Simulation summary

HSE06 gives the (001) surface of Ag2PO4 (Fddd) (14.8 Å film) a calculated energy band gap of 0.00 eV.
rVV10 predicts that Pt substituting for Si in α-cristobalite SiO2 (P41212) (1 in 8) (remark: doubtful: it includes the strain energy of another functional's geometry) has an energy of substitution of 9.32 eV.
r2SCAN predicts that orthorhombic Mn2FePt4Ni4 (Immm, #71) has a ρ of 13.52 g/cm3, an average nearest-neighbor distance of 2.572 Å, a unit cell dimension a of 2.736 Å, a b of 3.530 Å, a unit-cell edge length c of 30.05 Å and an avg. distance from Fe to its 12 NNs of 2.690 Å.
HSE06 gives tetragonal V2MoAu(101) surface (P4/nmm, #129) (slab thickness = 9.0 Å) (remark: doubtful: it includes the strain energy of another functional's geometry) a surface energy of 2.51 J/m².
N12 predicts that trigonal Rh2Ga2Ge(10-10) surface (P-3m1, #164) (slab thickness = 3.6 Å) (remark: doubtful: it includes the strain energy of another functional's geometry) has a surface energy of 1.63 J/m².
PET-OMat-S (machine-learned potential) predicts that orthorhombic ordered Sr0.5Ca0.5Ga (Amm2, #38) has a V/N of 28.8 Å³ per atom.
WC predicts that orthorhombic ZrCoGe(010) surface (Pnma, #62) (slab thickness = 9.7 Å) has a WF of 4.04 eV.
r2SCAN predicts that tetragonal HfIn2(001) surface (I41/amd, #141) (slab thickness = 20.1 Å) has an average nearest-neighbor distance of 3.026 Å, a slab thickness between the outermost nuclei of 18.65 Å and a minimum nearest-neighbour distance of 2.971 Å.